Task: estimate the transition-state theory on ωB97M-V//r2SCAN+rVV10 result for (dimethylamino)trimethylsilane adsorbed on aminated (001) surface of monoclinic HfO2 with bridging NH2 and OH densities of 3.8 and 3.8 nm⁻², respectively (1.06 nm² supercell) (remark: not checked against measurements; the slab has a lower form).
Answer: Arrhenius activation energy E_a,des for desorption of the intact molecule, T = 250 °C 0.67 eV, log10 of the molecular desorption rate constant in s⁻¹ at 150 °C 9.5, log10 of the molecular desorption rate constant in s⁻¹ at 250 °C 11.0, log10 of the molecular desorption rate constant in s⁻¹ at 350 °C 12.0 and log10 of the molecular desorption rate constant in s⁻¹ at 450 °C 12.7

Q: What does LAK on r2SCAN geometries give for an In atom (bonded to 5 O at 2.05 to 2.37 Å) in am-InGaZnO4 (quenched sample no. 5, free of defects) (remark: such values missed their lab check, which had only other elements; a learned potential made the glass)?
A: The ¹¹⁵In C_Q is -253 MHz.

Task: estimate the r2SCAN on HSE06 geometries result for P at the O position in alpha-aluminium oxide [R-3c] (charge 0, spin 1/2, about C2 symmetry, nucleus: Al with 6 O at 1.86 to 1.97 Å, 4.71 Å from the atom with the most spin, mean of 2 alike).
Answer: ²⁷Al nuclear quadrupole coupling constant (NQCC) 1.86 MHz and Voronoi spin population of the atom 0.005 electrons

Q: What does transition-state theory on ωB97M-V//r2SCAN+rVV10 give for chlorotrimethylsilane adsorbed on methylated amorphous SiO2 with 2.8 Si-CH3/nm² and 1.4 OH/nm² (model of SiOCH) (1.45 nm² supercell) (remark: not checked against measurements; one patch of a glass that a learned potential made; the slab may have a lower form)?
A: The Arrhenius activation energy E_a,des for desorption of the intact molecule, T = 250 °C is 0.53 eV, the log10 of the molecular desorption rate constant in s⁻¹ at 150 °C is 9.9, the log10 of the molecular desorption rate constant in s⁻¹ at 250 °C is 11.2, the log10 of the molecular desorption rate constant in s⁻¹ at 350 °C is 12.0 and the log10 of the molecular desorption rate constant in s⁻¹ at 450 °C is 12.5.